Calculated properties

Compound	Symmetry	Case	Functional	Remark	Result
SnSiO4	Cmmm, No. 65	under biaxial strain of +3% in the (010) plane	PBEsol on HSE06 bands + spin-orbit coupling	-	μn (directional avg., T = 300 K) 392.1 cm2/V·s; average in-plane electron mobility at 300 K (strain plane) 412.4 cm2/V·s; electron mobility perpendicular to the strained plane at 300 K 351.6 cm2/V·s
TiSiC2	P-4m2, No. 115	at 3 gigapascals	PBEsol on HSE06 bands + spin-orbit coupling	doubtful: the differences between the cells may be largely numerical noise or rounding	μn (directional avg., T = 300 K) 983.8 cm2/V·s; electron mobility in the ab plane at 300 K 640.7 cm2/V·s; electron mobility (∥ c, 300 K) 1670 cm2/V·s
AlB2N2P	I-4m2, No. 119	-	PBEsol on HSE06 bands + spin-orbit coupling	-	μn (directional avg., T = 300 K) 394.2 cm2/V·s; electron mobility in the ab plane at 300 K 522.0 cm2/V·s; electron mobility (∥ c, 300 K) 138.6 cm2/V·s; electron mobility along the stress direction at 300 K 138.6 cm2/V·s; average electron mobility perpendicular to the stress at 300 K 522.0 cm2/V·s; directionally averaged hole mobility at 300 K 148.8 cm2/V·s
MgZnSe2	P-4m2	+0.75% biaxial strain in the (001) plane	PBEsol on HSE06 bands + spin-orbit coupling	-	μn (directional avg., T = 300 K) 433.8 cm2/V·s; average in-plane electron mobility at 300 K (strain plane) 434.7 cm2/V·s; electron mobility perpendicular to the strained plane at 300 K 432.1 cm2/V·s; directionally averaged hole mobility at 300 K 31.25 cm2/V·s; in-plane averaged hole mobility μh (strained plane, T = 300 K) 29.84 cm2/V·s; p-type carrier mobility at 300 K, perpendicular to the plane of applied strain 34.06 cm2/V·s
MgZnO2	P4/mmm, No. 123	at 10 gigapascals	PBEsol on HSE06 bands + spin-orbit coupling	-	μn (directional avg., T = 300 K) 360.5 cm2/V·s; electron mobility in the ab plane at 300 K 361.2 cm2/V·s; electron mobility (∥ c, 300 K) 359.3 cm2/V·s
InAlN2	R3m, No. 160	under biaxial strain of +1.5% in the (10-10) plane	PBEsol on HSE06 bands + spin-orbit coupling	-	μn (directional avg., T = 300 K) 1376 cm2/V·s; average in-plane electron mobility at 300 K (strain plane) 1450 cm2/V·s; electron mobility perpendicular to the strained plane at 300 K 1228 cm2/V·s; directionally averaged hole mobility at 300 K 71.56 cm2/V·s; in-plane averaged hole mobility μh (strained plane, T = 300 K) 28.47 cm2/V·s; p-type carrier mobility at 300 K, perpendicular to the plane of applied strain 157.7 cm2/V·s
Li3Sb	Pm-3n, No. 223	-	PBEsol on HSE06 bands + spin-orbit coupling	-	μn (directional avg., T = 300 K) 227.9 cm2/V·s; directionally averaged hole mobility at 300 K 227.2 cm2/V·s
Mg3ZnO4	Pm-3m, No. 221	-1.5% [111] uniaxial strain	PBEsol on HSE06 bands + spin-orbit coupling	-	μn (directional avg., T = 300 K) 317.4 cm2/V·s; electron mobility along the stress direction at 300 K 312.4 cm2/V·s; average electron mobility perpendicular to the stress at 300 K 320.0 cm2/V·s
ScGa2AlN4	P-4m2	-3% biaxial strain in the (110) plane	PBEsol on HSE06 bands + spin-orbit coupling	-	μn (directional avg., T = 300 K) 579.7 cm2/V·s; average in-plane electron mobility at 300 K (strain plane) 515.3 cm2/V·s; electron mobility perpendicular to the strained plane at 300 K 708.4 cm2/V·s; directionally averaged hole mobility at 300 K 83.22 cm2/V·s; in-plane averaged hole mobility μh (strained plane, T = 300 K) 85.17 cm2/V·s; p-type carrier mobility at 300 K, perpendicular to the plane of applied strain 79.34 cm2/V·s
LiBeSb	F-43m, No. 216	-	PBEsol on HSE06 bands + spin-orbit coupling	-	μn (directional avg., T = 300 K) 290.9 cm2/V·s; directionally averaged hole mobility at 300 K 518.5 cm2/V·s
wurtzite BAs	P63mc, No. 186	-1.5% [0001] uniaxial strain	PBEsol on HSE06 bands + spin-orbit coupling	-	μn (directional avg., T = 300 K) 603.7 cm2/V·s; electron mobility along the stress direction at 300 K 197.6 cm2/V·s; average electron mobility perpendicular to the stress at 300 K 806.8 cm2/V·s
Sc3InN4	Cmmm	+1.5% biaxial strain in the (001) plane	PBEsol on HSE06 bands + spin-orbit coupling	-	μn (directional avg., T = 300 K) 328.8 cm2/V·s; average in-plane electron mobility at 300 K (strain plane) 264.6 cm2/V·s; electron mobility perpendicular to the strained plane at 300 K 457.1 cm2/V·s; directionally averaged hole mobility at 300 K 143.6 cm2/V·s; in-plane averaged hole mobility μh (strained plane, T = 300 K) 89.07 cm2/V·s; p-type carrier mobility at 300 K, perpendicular to the plane of applied strain 252.5 cm2/V·s
GeSi2	P3m1, No. 156	+2.4% [0001] uniaxial strain	PBEsol on HSE06 bands + spin-orbit coupling	doubtful	μn (directional avg., T = 300 K) 683.3 cm2/V·s; electron mobility along the stress direction at 300 K 855.1 cm2/V·s; average electron mobility perpendicular to the stress at 300 K 597.4 cm2/V·s; μp (∥ stress, 300 K) 771.1 cm2/V·s
Zn2STe	R3m, No. 160	under biaxial strain of +1% in the (10-10) plane	PBEsol on HSE06 bands + spin-orbit coupling	-	μn (directional avg., T = 300 K) 428.4 cm2/V·s; average in-plane electron mobility at 300 K (strain plane) 435.5 cm2/V·s; electron mobility perpendicular to the strained plane at 300 K 414.0 cm2/V·s; directionally averaged hole mobility at 300 K 143.6 cm2/V·s; in-plane averaged hole mobility μh (strained plane, T = 300 K) 102.6 cm2/V·s; p-type carrier mobility at 300 K, perpendicular to the plane of applied strain 225.4 cm2/V·s
Ca2SeTe	R3m, No. 160	-	PBEsol on HSE06 bands + spin-orbit coupling	-	μn (directional avg., T = 300 K) 36.39 cm2/V·s; electron mobility in the ab plane at 300 K 43.79 cm2/V·s; electron mobility (∥ c, 300 K) 21.58 cm2/V·s; directionally averaged hole mobility at 300 K 41.10 cm2/V·s; basal-plane hole mobility at 300 K 53.04 cm2/V·s; hole mobility along the c axis at 300 K 17.21 cm2/V·s
LiZrRhSn	F-43m, No. 216	under biaxial strain of -0.75% in the (001) plane	PBEsol on HSE06 bands + spin-orbit coupling	-	μn (directional avg., T = 300 K) 12.29 cm2/V·s; average in-plane electron mobility at 300 K (strain plane) 12.83 cm2/V·s; electron mobility perpendicular to the strained plane at 300 K 11.21 cm2/V·s; directionally averaged hole mobility at 300 K 26.61 cm2/V·s; in-plane averaged hole mobility μh (strained plane, T = 300 K) 28.06 cm2/V·s; p-type carrier mobility at 300 K, perpendicular to the plane of applied strain 23.70 cm2/V·s
GaAl2P3	I-4m2	-	PBEsol on HSE06 bands + spin-orbit coupling	-	μn (directional avg., T = 300 K) 438.9 cm2/V·s; electron mobility in the ab plane at 300 K 413.1 cm2/V·s; electron mobility (∥ c, 300 K) 490.7 cm2/V·s; directionally averaged hole mobility at 300 K 139.4 cm2/V·s; basal-plane hole mobility at 300 K 140.0 cm2/V·s; hole mobility along the c axis at 300 K 138.3 cm2/V·s
Al2PAs	R3m	-	PBEsol on HSE06 bands + spin-orbit coupling	-	μn (directional avg., T = 300 K) 482.1 cm2/V·s; electron mobility in the ab plane at 300 K 484.6 cm2/V·s; electron mobility (∥ c, 300 K) 477.0 cm2/V·s; directionally averaged hole mobility at 300 K 237.0 cm2/V·s; basal-plane hole mobility at 300 K 321.9 cm2/V·s; hole mobility along the c axis at 300 K 67.19 cm2/V·s
RbAlAsH	P3m1	-	PBEsol on HSE06 bands + spin-orbit coupling	-	μn (directional avg., T = 300 K) 258.0 cm2/V·s; electron mobility in the ab plane at 300 K 344.3 cm2/V·s; electron mobility (∥ c, 300 K) 85.52 cm2/V·s; directionally averaged hole mobility at 300 K 37.63 cm2/V·s; basal-plane hole mobility at 300 K 56.20 cm2/V·s; hole mobility along the c axis at 300 K 0.505 cm2/V·s
Ge2SeTe	R3m, No. 160	under biaxial strain of +3% in the (0001) plane	PBEsol on HSE06 bands + spin-orbit coupling	-	μn (directional avg., T = 300 K) 177.3 cm2/V·s; average in-plane electron mobility at 300 K (strain plane) 156.7 cm2/V·s; electron mobility perpendicular to the strained plane at 300 K 218.5 cm2/V·s; directionally averaged hole mobility at 300 K 114.8 cm2/V·s; in-plane averaged hole mobility μh (strained plane, T = 300 K) 142.3 cm2/V·s; p-type carrier mobility at 300 K, perpendicular to the plane of applied strain 59.80 cm2/V·s
Al2PSb	R3m, No. 160	at 2 gigapascals	PBEsol on HSE06 bands + spin-orbit coupling	-	μn (directional avg., T = 300 K) 370.6 cm2/V·s; electron mobility in the ab plane at 300 K 389.5 cm2/V·s; electron mobility (∥ c, 300 K) 332.9 cm2/V·s
PtS	P42/mmc	+1.5% shear strain between [110] and [001]	PBEsol on HSE06 bands + spin-orbit coupling	-	μn (directional avg., T = 300 K) 388.1 cm2/V·s
AlB3N4	Pm	-1.5% uniaxial strain along [001]	PBEsol on HSE06 bands + spin-orbit coupling	-	μn (directional avg., T = 300 K) 81.00 cm2/V·s; electron mobility along the stress direction at 300 K 55.50 cm2/V·s; average electron mobility perpendicular to the stress at 300 K 93.74 cm2/V·s; directionally averaged hole mobility at 300 K 34.20 cm2/V·s; μp (∥ stress, 300 K) 52.21 cm2/V·s; μp (⊥ stress, avg., 300 K) 25.20 cm2/V·s
zinc-blende BeSe	F-43m	-	PBEsol on HSE06 bands + spin-orbit coupling	-	μn (directional avg., T = 300 K) 479.5 cm2/V·s; average in-plane electron mobility at 300 K (strain plane) 479.5 cm2/V·s; electron mobility perpendicular to the strained plane at 300 K 479.5 cm2/V·s; directionally averaged hole mobility at 300 K 236.7 cm2/V·s; in-plane averaged hole mobility μh (strained plane, T = 300 K) 236.7 cm2/V·s; p-type carrier mobility at 300 K, perpendicular to the plane of applied strain 236.7 cm2/V·s